{"compound": "InS", "space_group": "No. 166", "system": "atomically thin sheet, layer count 2", "method": "rVV10", "hole mass (harmonic mean over directions) [m_e]": 2.730}
{"compound": "MoTe2", "space_group": "P-6m2", "system": "sheet, 2 layers", "method": "r2SCAN+rVV10", "hole mass (harmonic mean over directions) [m_e]": 0.629}
{"compound": "ScSbSe3", "space_group": "No. 11", "method": "vdW-DF-cx", "hole mass (harmonic mean over directions) [m_e]": 0.696}
{"compound": "CaBiBS4", "space_group": "No. 12", "system": "atomically thin sheet, layer count 1", "method": "DFT (LDA)", "remark": "doubtful", "hole mass (harmonic mean over directions) [m_e]": 0.519}
{"compound": "Hf2ZrNiPd3As4", "space_group": "No. 8", "method": "r2SCAN+rVV10", "hole mass (harmonic mean over directions) [m_e]": 0.354, "energy of mixing from Hf2ZrNi4As4 and Hf2ZrPd4As4 in the I-42m structure [meV/atom]": 1.642}
{"compound": "HgGa4P4Se", "space_group": "R3m", "method": "DFT-r2SCAN", "hole mass (harmonic mean over directions) [m_e]": 0.317}
{"compound": "KRb3Li4Te4", "space_group": "No. 107", "method": "DFT-PBEsol", "remark": "doubtful", "hole mass (harmonic mean over directions) [m_e]": 0.756}
{"compound": "LaSeS", "space_group": "No. 8", "method": "DFT-r2SCAN", "remark": "doubtful", "hole mass (harmonic mean over directions) [m_e]": 0.610}
{"compound": "LiAgAl2S4", "space_group": "No. 82", "method": "optB88-vdW", "hole mass (harmonic mean over directions) [m_e]": 1.621}
{"compound": "InAl2P2Sb", "space_group": "No. 119", "method": "mBEEF", "hole mass (harmonic mean over directions) [m_e]": 0.257}
{"compound": "InAlTe2S", "space_group": "No. 8", "method": "rVV10", "remark": "doubtful: the gap is so narrow that the bands may be inverted", "hole mass (harmonic mean over directions) [m_e]": 0.441}
{"compound": "HfTeSe4", "space_group": "P2/m", "method": "LAK", "remark": "doubtful", "hole mass (harmonic mean over directions) [m_e]": 0.278}